According to r²SCAN ΔSCF on r²SCAN+rVV10 geometries, an O atom (in C12H14O3Y; bonded to O and C; one of 2 alike) of the adsorbed product of the step O-Y(MeCp)2* + O3 → O-Y(MeCp)(MeCpO3)* (earlier: Y(MeCp)3 binds at O-H and loses MeCp as MeCpH) on α-cristobalite SiO2(101) with 4.9 Q³ silanols/nm² (adsorbed at a surface density of 0.61 × 10¹⁴ per cm²) (remark: not checked against measurements; the product may have lower forms; less sure, as electrons probably drifted into a level that the hole pulls down) has an O 1s BE shift (reference: O attached to O in O3 vapor) of -3.05 eV and a final-state contribution to the O 1s core-level shift relative to O bonded to O in gas-phase O3 of -1.89 eV.

At the LAK ΔSCF on r²SCAN geometries level, an O atom (neighbours Ga at 1.93 Å (which has 4 O), Ga at 1.93 Å (4 O), Zn at 2.00 Å (4 O), Zn at 2.05 Å (2 O); 2.86 Å from the defect) at an O vacancy with one H 2.2 Å away (charge -1; as H on metal; the missing O was bonded to 2 In and 1 Zn; the metals nearest to the vacant site are Zn at 1.7 Å, In at 2.0 Å, In at 2.4 Å, Zn at 2.9 Å and Ga at 3.5 Å) in amorphous mixed oxide of indium, gallium and zinc in the atomic proportions 2:1:2 (remark: not checked against measurements; a learned potential made the glass; metals trap two of the electrons, and in HSE06 such forms are almost never as stable as charge +1; without the cell's charged background, about 0.2 eV higher per unit of positive charge) shows an O 1s core-level shift (CLS) from the mean O binding energy in the pristine film of 1.06 eV.

According to HSE06 ΔSCF, an O atom (bonded to 1 Zn at 2.04 Å and 2 In at 2.11 to 2.16 Å; 2.8 Å from the defect's centre; 2.6 Å into the amorphous InGaZn4O7 from the interface) at interstitial O (charge -2; 2.2 Å into the amorphous InGaZn4O7 from the interface) in a stack of a-Al2O3 on a-InGaZn4O7 (remark: atoms' shifts narrowly missed their lab check; one small model of the interface; includes a wider rearrangement of the stack) has an O 1s BE shift vs. the same atom without the defect of -0.58 eV.

According to PBEsol ΔSCF on r²SCAN geometries, Cu on Zn's site next to interstitial Li in wurtzite ZnO (P63mc) (charge 0, atom: O with 1 Cu at 1.85 Å, 3 Zn at 1.99 to 2.02 Å and 1 Li at 2.17 Å, 1.8 Å from the defect) (remark: such values missed their lab check) has a binding-energy shift of the O 1s photoemission peak from its position in the defect-free material of 0.30 eV.

At the HSE06 ΔSCF level, an O atom (bonded to 1 Si at 1.63 Å and 2 In at 2.10 to 2.47 Å; 2.9 Å from the defect's centre; 1.5 Å into the amorphous InGaZnO4 from the interface) at an O vacancy with added N (charge 0; spin moment 1 μB; 1.3 Å into the amorphous InGaZnO4 from the interface) in a stack of amorphous SiO2 on amorphous InGaZnO4 (remark: atoms' shifts narrowly missed their lab check; one small model of the interface; the mean of any spin-split line) shows an O 1s XPS peak shift toward higher binding energy from the average position inside the amorphous InGaZnO4 before the defect is introduced of -0.40 eV.

According to HSE06 ΔSCF on r²SCAN geometries, an O atom (neighbours Ga at 1.79 Å (which has 4 O), In at 2.09 Å (5 O), In at 2.14 Å (4 O); 2.48 Å from the defect) at interstitial H (charge -1; as H on metal; nearest metals In at 1.9 Å, In at 2.1 Å, Ga at 2.8 Å, In at 3.0 Å and Ga at 3.0 Å) in amorphous In-Ga-Zn oxide (In:Ga:Zn = 1:4:1) (remark: not checked against measurements; a learned potential made the glass; usually not the lowest form at this charge; without the cell's charged background, about 0.2 eV higher per unit of positive charge) has an O 1s core-level shift (CLS) from the mean O binding energy in the pristine film of -0.69 eV.

At the HSE06 ΔSCF level, an O atom (bonded to 3 Al at 1.77 to 1.80 Å; 2.3 Å from the defect's centre; 2.7 Å into the amorphous Al2O3 from the interface) at an O vacancy (charge 0; 1.7 Å into the amorphous Al2O3 from the interface) in a stack of Al2O3 film on a cation-terminated (001) In0.5Ga0.5As substrate (remark: atoms' shifts narrowly missed their lab check; one small model of the interface; the alloy is an ordered stand-in; includes a wider rearrangement of the stack; its carriers may lie in a trap of the stack's own) shows an O 1s XPS peak shift toward higher binding energy from the average position inside the amorphous Al2O3 before the defect is introduced of 0.87 eV.

At the PBEsol ΔSCF on r²SCAN geometries level, the Al-H pair (Al_Si–H_i) in hafnon (HfSiO4) (charge 0, atom: O with 1 Al at 1.71 Å and 2 Hf at 2.03 to 2.19 Å, 1.7 Å from the defect) (remark: such values missed their lab check) shows a binding-energy shift of the O 1s photoemission peak from its position in the defect-free material of -0.80 eV.

At the HSE06 ΔSCF on r²SCAN geometries level, an O atom (of a hydroxyl; neighbours Zn at 1.88 Å (which has 4 O), In at 2.13 Å (5 O); H at 1.016 Å; 1.02 Å from the defect) at interstitial H (charge +1; as a hydroxyl; nearest metals Zn at 2.3 Å, In at 2.7 Å, Zn at 2.8 Å, In at 2.9 Å and Zn at 3.0 Å) in amorphous oxide of In and Zn in the atomic ratio 1:2 (remark: a learned potential made the glass; includes a lasting rearrangement of the glass; without the cell's charged background, about 0.2 eV higher per unit of positive charge) shows an O 1s core-level shift (CLS) from the mean O binding energy in the pristine film of 0.97 eV.

At the LAK ΔSCF on r²SCAN geometries level, an O atom (neighbours Zn at 1.92 Å (which has 3 O), Zn at 1.99 Å (4 O), Zn at 2.00 Å (4 O), Zn at 2.06 Å (3 O); 2.91 Å from the defect) at an O vacancy holding two H (charge 0; as two H on metals; the missing O was bonded to 2 Ga and 1 Zn; nearest metals Ga at 1.8 Å, Zn at 2.0 Å, Ga at 2.8 Å, Zn at 3.2 Å and Zn at 3.3 Å) in amorphous Ga-Zn oxide (Ga:Zn = 1:5) (remark: not checked against measurements; a learned potential made the glass; includes a lasting rearrangement of the glass) shows an O 1s core-level shift (CLS) from the mean O binding energy in the pristine film of 0.61 eV.

At the HSE06 ΔSCF on r²SCAN geometries level, substitutional vanadium on the Mg site in MgO (Fm-3m, No. 225) (charge +3, atom: O with 1 V at 1.90 Å and 5 Mg at 2.16 to 2.40 Å, 1.9 Å from the defect) (remark: such values missed their lab check) shows a binding-energy shift of the O 1s photoemission peak from its position in the defect-free material of 2.04 eV.

At the HSE06 ΔSCF on r²SCAN geometries level, an O atom (of a hydroxyl; neighbours In at 2.04 Å (which has 6 O), In at 2.10 Å (6 O); H at 1.025 Å; 1.02 Å from the defect) at interstitial H (charge -1; as a hydroxyl; nearest metals Zn at 2.5 Å, In at 2.5 Å, In at 2.7 Å, In at 2.8 Å and In at 3.0 Å) in amorphous mixed oxide of indium, gallium and zinc in the atomic proportions 4:1:1 (remark: a learned potential made the glass; metals trap two of the electrons, and in HSE06 such forms are almost never as stable as charge +1; includes a lasting rearrangement of the glass; without the cell's charged background, about 0.2 eV higher per unit of positive charge) shows an O 1s core-level shift (CLS) from the mean O binding energy in the pristine film of 0.46 eV.

According to HSE06 ΔSCF, an O atom (bonded to 2 Si at 1.62 Å with an angle of 131°; 3.7 Å from the defect's centre; 2.9 Å into the amorphous SiO2 from the interface) at a Si dangling bond (backed by three Si, a model of the Pb1 centre) with added F (charge 0; at the interface) in a stack of SiO2 on Si(001) (remark: atoms' shifts narrowly missed their lab check; one small model of the interface) has an O 1s BE shift vs. the same atom without the defect of -0.09 eV.

At the HSE06 ΔSCF on r²SCAN geometries level, Al on Hf's site next to Ta on Hf's site in HfZrO4 (Pc) (polar orthorhombic phase, Hf and Zr in alternate (001) planes, charge 0, atom: O with 1 Al at 2.04 Å, 2 Zr at 2.16 to 2.40 Å and 1 Ta at 2.23 Å, 2.0 Å from the defect) (remark: such values missed their lab check) shows an O 1s BE shift referenced to the same crystallographic site in the pristine host of -0.25 eV and an O 1s core-level binding energy shift relative to the average over O sites in the perfect crystal of -0.02 eV.

According to LAK ΔSCF on r²SCAN geometries, an O atom (of a hydroxyl; neighbours Ga at 1.91 Å (which has 4 O), Zn at 2.00 Å (4 O), In at 2.47 Å (7 O); H at 0.981 Å; 0.98 Å from the defect) at interstitial H (charge -1; as a hydroxyl; nearest metals Ga at 2.2 Å, Zn at 2.3 Å, In at 2.4 Å, In at 3.0 Å and In at 3.0 Å) in amorphous mixed oxide of indium, gallium and zinc in the atomic proportions 2:1:1 (remark: a learned potential made the glass; it may ionize in a larger cell; metals trap two of the electrons, and in HSE06 such forms are almost never as stable as charge +1; without the cell's charged background, about 0.2 eV higher per unit of positive charge) has an O 1s core-level shift (CLS) from the mean O binding energy in the pristine film of 1.39 eV.

At the PBEsol ΔSCF on HSE06+D3(BJ) geometries level, an O atom (bonded to 4 Hf at 2.07 to 2.44 Å; 5.1 Å from the defect's centre; 3.0 Å into the amorphous HfO2 from the interface) at an O vacancy (charge 0; 6.4 Å into the amorphous HfO2 from the interface) in a stack of amorphous HfO2 on single-layer WSe2 (remark: atoms' shifts narrowly missed their lab check; one small model of the interface) shows an O 1s BE shift vs. the same atom without the defect of -0.05 eV, an O 1s core-level shift in the initial-state approximation, with respect to the same atom in the absence of the defect of -0.03 eV and a core-hole screening contribution to the O 1s shift with respect to the same atom in the absence of the defect of -0.02 eV.

According to LAK ΔSCF on r²SCAN geometries, an O atom (of a hydroxyl; neighbours Ga at 1.88 Å (which has 4 O), In at 2.15 Å (6 O); H at 0.988 Å; 0.99 Å from the defect) at interstitial H (charge +1; as a hydroxyl; nearest metals Ga at 2.4 Å, In at 2.5 Å, Ga at 2.5 Å, Ga at 2.8 Å and Ga at 3.0 Å) in amorphous mixed oxide of indium, gallium and zinc in the atomic proportions 2:3:1 (remark: a learned potential made the glass; includes a lasting rearrangement of the glass; without the cell's charged background, about 0.2 eV higher per unit of positive charge) has an O 1s core-level shift (CLS) from the mean O binding energy in the pristine film of 1.77 eV.

According to LAK ΔSCF on r²SCAN geometries, an O atom (of a hydroxyl; neighbours Ga at 1.90 Å (which has 5 O), In at 2.08 Å (5 O); H at 0.966 Å; 0.97 Å from the defect) at interstitial H (charge +1; as a hydroxyl; nearest metals In at 2.5 Å, Ga at 2.5 Å, Ga at 2.7 Å, Ga at 3.1 Å and Ga at 3.1 Å) in amorphous oxide of In and Ga in the atomic ratio 1:1 (remark: a learned potential made the glass; includes a lasting rearrangement of the glass; without the cell's charged background, about 0.2 eV higher per unit of positive charge) has an O 1s core-level shift (CLS) from the mean O binding energy in the pristine film of 1.87 eV.

According to LAK ΔSCF on r²SCAN geometries, an O atom (neighbours Zn at 2.11 Å (which has 4 O), In at 2.14 Å (6 O), In at 2.23 Å (5 O), In at 2.26 Å (5 O)) in amorphous oxide of In and Zn in the atomic ratio 1:1 (undefected host, quenched structure no. 7) (remark: not checked against measurements; a learned potential made the glass) has an O 1s core-level shift (CLS) from the mean O binding energy in the pristine film of 0.26 eV.

According to r²SCAN ΔSCF on HSE06 geometries, an O atom (bonded to 1 P at 1.65 Å and 1 Si at 1.67 Å with an angle of 158°; bonded to the added P; 0.1 Å into the Si from the interface) at a Si dangling bond (backed by two Si and one O) with P in place of the Si (charge 0; 0.5 Å into the Si from the interface) in a stack of Al2O3 on Si(001) (remark: atoms' shifts narrowly missed their lab check; one small model of the interface) has an O 1s BE shift vs. the same atom without the defect of 0.13 eV.

According to HSE06 ΔSCF, an O atom (bonded to 1 Ga at 1.82 Å, 1 Hf at 2.01 Å and 1 In at 2.19 Å; 2.2 Å from the defect's centre; 0.9 Å into the amorphous InGaZnO4 from the interface) at an O vacancy (charge 0; 0.9 Å into the amorphous InGaZnO4 from the interface) in a stack of a-HfO2 on a-InGaZnO4 (remark: atoms' shifts narrowly missed their lab check; one small model of the interface) has an O 1s XPS peak shift toward higher binding energy from the average position inside the amorphous InGaZnO4 before the defect is introduced of -0.52 eV.

According to HSE06 ΔSCF, an O atom (bonded to 4 Al at 1.78 to 2.13 Å; 3.4 Å from the defect's centre; 5.1 Å into the amorphous Al2O3 from the interface at the C face (000-1) of 4H-SiC) at an O vacancy (charge +2; 5.3 Å into the amorphous Al2O3 from the interface at the C face (000-1) of 4H-SiC) in a stack of heterostructure of Al2O3 on 4H-SiC with (0001) substrate orientation (remark: atoms' shifts narrowly missed their lab check; one small model of the interface; includes a wider rearrangement of the stack) has an O 1s XPS peak shift toward higher binding energy from the average position inside the amorphous Al2O3 before the defect is introduced of 0.67 eV.

At the r²SCAN ΔSCF level, an O atom (neighbours In at 2.07 Å (which has 5 O), In at 2.07 Å (5 O), In at 2.09 Å (6 O)) in amorphous oxide of In and Ga in the atomic ratio 2:1 (undefected host, quenched structure no. 6) (remark: not checked against measurements; a learned potential made the glass) shows an O 1s core-level shift (CLS) from the mean O binding energy in the pristine film of -0.44 eV.

According to HSE06 ΔSCF on r²SCAN geometries, an O atom (of a hydroxyl; neighbours Zn at 2.02 Å (which has 5 O), In at 2.17 Å (6 O), Zn at 2.18 Å (5 O); H at 0.981 Å; 0.98 Å from the defect) at interstitial H (charge +1; as a hydroxyl; nearest metals Zn at 2.4 Å, Ga at 2.4 Å, In at 2.4 Å, Zn at 2.6 Å and In at 2.7 Å) in amorphous In-Ga-Zn oxide (In:Ga:Zn = 2:1:3) (remark: a learned potential made the glass; includes a lasting rearrangement of the glass; without the cell's charged background, about 0.2 eV higher per unit of positive charge) has an O 1s core-level shift (CLS) from the mean O binding energy in the pristine film of 1.34 eV.

At the PBEsol ΔSCF on r²SCAN geometries level, Sn on Al's site in rhombohedral LaAlO3 (R-3c) (charge -1, atom: O with 1 Al at 1.80 Å, 1 Sn at 2.18 Å and 3 La at 2.28 to 3.23 Å, 2.2 Å from the defect) (remark: such values missed their lab check) shows a binding-energy shift of the O 1s photoemission peak from its position in the defect-free material of -1.00 eV.

According to HSE06 ΔSCF, an O atom (bonded to 3 Si at 1.75 to 1.76 Å; 4.2 Å from the defect's centre; 3.1 Å into the amorphous SiO2 from the interface at the Si face (0001) of 4H-SiC) at an O vacancy (charge +2; 5.4 Å into the amorphous SiO2 from the interface at the C face (000-1) of 4H-SiC) in a stack of nitrided SiO2/4H-SiC (polar faces) (remark: atoms' shifts narrowly missed their lab check; one small model of the interface; not converged with the cell's size) has an O 1s XPS peak shift toward higher binding energy from the average position inside the amorphous SiO2 before the defect is introduced of 1.89 eV.

At the HSE06 ΔSCF on r²SCAN geometries level, an O atom (of a hydroxyl; neighbours In at 2.17 Å (which has 5 O), In at 2.25 Å (6 O), In at 2.28 Å (6 O); H at 0.995 Å; 0.99 Å from the defect) at interstitial H (charge -1; as a hydroxyl; nearest metals In at 2.6 Å, In at 2.6 Å, In at 2.7 Å, Zn at 2.9 Å and In at 2.9 Å) in amorphous oxide of In and Zn in the atomic ratio 5:1 (remark: a learned potential made the glass; it may ionize in a larger cell; metals trap two of the electrons, and in HSE06 such forms are almost never as stable as charge +1; includes a lasting rearrangement of the glass; without the cell's charged background, about 0.2 eV higher per unit of positive charge) shows an O 1s core-level shift (CLS) from the mean O binding energy in the pristine film of 1.62 eV.

According to r²SCAN ΔSCF, Mg on In's site next to W on In's site in bixbyite In2O3 (Ia-3) (charge +2, on the In site with 6 O at 2.18 Å and the In site with 6 O at 2.13 to 2.23 Å, atom: O with 1 W at 1.85 Å and 2 In at 2.29 to 2.42 Å, 1.9 Å from the defect) (remark: such values missed their lab check) has a binding-energy shift of the O 1s photoemission peak from its position in the defect-free material of 1.58 eV, an initial-state term of ΔE_B(O 1s) (defective minus perfect crystal) of 1.69 eV and a ΔE_B(O 1s) due to final-state effects (vs. the pristine host) of -0.11 eV.

At the HSE06 ΔSCF level, an O atom (bonded to 3 Zr at 1.98 to 2.24 Å; 0.8 Å from the defect's centre; 1.5 Å into the amorphous ZrO2 from the interface) at an O vacancy (charge +2; 1.9 Å into the amorphous ZrO2 from the interface) in a stack of a-ZrO2 on a-Al2O3 (remark: atoms' shifts narrowly missed their lab check; one small model of the interface; includes a wider rearrangement of the stack; atoms move off their sites; the defect has rebonded away from its first site) shows an O 1s XPS peak shift toward higher binding energy from the average position inside the amorphous ZrO2 before the defect is introduced of 0.78 eV.

At the r²SCAN ΔSCF on r²SCAN+rVV10 geometries level, an O atom (bonded to C) of intact adsorbed CO on clean β-Si3N4(10-10) slab (adsorbed at a surface density of 0.76 × 10¹⁴ per cm²) (remark: not checked against measurements; a bond of the surface opens; less sure, as electrons probably drifted into a level that the hole pulls down) shows an O 1s binding energy shift relative to O bonded to C in gas-phase CO of -5.53 eV and an electronic relaxation part of the oxygen 1s XPS shift, referenced to O attached to C in CO vapour of -3.47 eV.